Computed values

- wurtzite GaN with B on 8.33% of the cation sites, stress-free, one quasi-random Ga44B4N48 cell: r2SCAN meta-GGA (remark: not checked against measurements) piezoelectric coupling coefficient k_t^2 0.7 %
- wurtzite Zn0.67Mg0.33O with Ca on 4.17% of the cation sites, stress-free, one quasi-random Zn30Mg16Ca2O48 cell: r2SCAN meta-GGA (remark: not checked against measurements) piezoelectric coupling coefficient k_t^2 14.1 %
- wurtzite GaN co-doped with Li (2.08% of cation sites) and Hf (4.17% of cation sites), stress-free, one quasi-random Ga45Hf2LiN48 cell: HSE06 hybrid DFT (remark: not checked against measurements) piezoelectric coupling coefficient k_t^2 2.3 %
- wurtzite GaN co-doped with Zn (8.33% of cation sites) and Hf (8.33% of cation sites), (0001) film at -2% biaxial strain, one quasi-random Ga40Zn4Hf4N48 cell: r2SCAN meta-GGA (remark: not checked against measurements) piezoelectric coupling coefficient k_t^2 1.3 %
- wurtzite Al0.75Sc0.25N doped with 8.33% Y on the cation sites, (0001) film at +1% biaxial strain, one quasi-random Al32Sc12Y4N48 cell: DFT (PBEsol) (remark: the same calculation in r2SCAN+rVV10 missed its lab check) piezoelectric coupling coefficient k_t^2 24.9 %
- wurtzite Al0.75Sc0.25N with Zr on 6.25% of the cation sites and compensating vacancies on 2.08% of the cation sites, (0001) film at -1% biaxial strain, one quasi-random Al32Sc12Zr3N48 cell: r²SCAN+rVV10 (remark: this method missed its lab check) piezoelectric coupling coefficient k_t^2 17.4 %
- wurtzite Ga0.75Sc0.25N with Al on 16.7% of the cation sites, stress-free, one quasi-random Ga28Sc12Al8N48 cell: r²SCAN+rVV10 (remark: not checked against measurements) piezoelectric coupling coefficient k_t^2 8.8 %
- wurtzite GaN co-doped with Li (12.5% of cation sites) and Si (25% of cation sites), stress-free, one quasi-random Ga30Si12Li6N48 cell: DFT (PBEsol) (remark: not checked against measurements) piezoelectric coupling coefficient k_t^2 1.8 %
- wurtzite Al0.75Sc0.25N with Zn on 2.08% of the cation sites and Si on 2.08% of the cation sites, stress-free, one quasi-random Al34Sc12SiZnN48 cell: DFT (PBEsol) (remark: the same calculation in r2SCAN+rVV10 missed its lab check) piezoelectric coupling coefficient k_t^2 16.2 %
- w-ZnO with 4.17% Ga and 2.08% compensating vacancies on the cation sublattice, stress-free, one quasi-random Zn45Ga2O48 cell: DFT-LDA (remark: not checked against measurements) piezoelectric coupling coefficient k_t^2 7.2 %
- wurtzite ZnO doped with 25% Cd on the cation sites, stress-free, one quasi-random Zn36Cd12O48 cell: DFT (PBEsol) (remark: not checked against measurements; the gap is narrow, which makes responses unsure) piezoelectric coupling coefficient k_t^2 8.3 %
- wurtzite AlN with Lu on 8.33% of the cation sites, (0001) film at -3% biaxial strain, one quasi-random Al44Lu4N48 cell: r²SCAN+rVV10 (remark: this method missed its lab check) piezoelectric coupling coefficient k_t^2 3.4 %
- wurtzite GaN with La on 8.33% of the cation sites, (0001) film at -3% biaxial strain, one quasi-random Ga44La4N48 cell: DFT-LDA (remark: not checked against measurements) piezoelectric coupling coefficient k_t^2 0.8 %
- wurtzite GaN co-doped with Mg (16.7% of cation sites) and Si (16.7% of cation sites), stress-free, one quasi-random Ga32Mg8Si8N48 cell: DFT-LDA (remark: not checked against measurements) piezoelectric coupling coefficient k_t^2 2.7 %
- wurtzite ZnO co-doped with Li (4.17% of cation sites) and In (4.17% of cation sites), stress-free, one quasi-random Zn44Li2In2O48 cell: DFT-LDA (remark: not checked against measurements) piezoelectric coupling coefficient k_t^2 8.8 %
- wurtzite AlN co-doped with Zn (8.33% of cation sites) and V (4.17% of cation sites), stress-free, one quasi-random Al42Zn4V2N48 cell: r2SCAN meta-GGA (remark: the same calculation in r2SCAN+rVV10 missed its lab check) piezoelectric coupling coefficient k_t^2 5.4 %